DFT results

trigonal BaAlGeH (space group P3m1), -2.25% uniaxial strain along [0001], other dimensions held / PBE0@PBE / calculated band gap 1.6 eV
tetragonal TaVO5 (space group I4mm) / DFT-HSE06 / calculated band gap 1.4 eV
Ge8S2Se5Te (space group Pm), -2% uniaxial strain along [100] / DFT-r2SCAN / calculated band gap 0.7 eV
orthorhombic PtNiGe2 (space group Pmn2_1) / DFT (LDA) / calculated band gap 0.0 eV